Calculated properties

## a 4-atom Ti cluster on Si(111), with one CH3 on each top Si atom, lowest form found, unreacted with the surface
rev-vdW-DF2 results
remark: the same calculation in r2SCAN+rVV10 missed its lab check; a much lower form may have been missed; rests on an intact structure that is metastable against reacting with the surface; the flat form may be barely stable, or a saddle
energy per atom relative to the bulk metal: 2.78 eV
binding energy per atom against free atoms (positive if bound): 2.61 eV

## Re5 cluster on freestanding monolayer MoS2 with one in 16 top S atoms missing, lowest-energy structure found, unreacted with the surface
GGA-PBEsol results
remark: the same calculation in r2SCAN+rVV10 missed its lab check; rests on an intact structure that is metastable against reacting with the surface
energy per atom relative to the bulk metal: 2.70 eV
binding energy per atom against free atoms (positive if bound): 6.09 eV

## a 2-atom Ta cluster on hydroxylated monoclinic HfO2(-111), with 2.3 terminal OH and 2.3 bridging OH per nm², lowest form found, including any reaction with the surface
rev-vdW-DF2 results
remark: the same calculation in r2SCAN+rVV10 missed its lab check; it reacts with the surface, and a lower structure may well be missing
energy per atom relative to the bulk metal: 2.73 eV
binding energy per atom against free atoms (positive if bound): 5.53 eV

## Nb_4 cluster on the bare buckled-dimer Ge(100) surface in its p(2×2) cell, lowest-energy structure found, unreacted with the surface
GGA-PBEsol results
remark: the same calculation in r2SCAN+rVV10 missed its lab check; an atom lies within the surface; the flat form isn't level
energy per atom relative to the bulk metal: 0.80 eV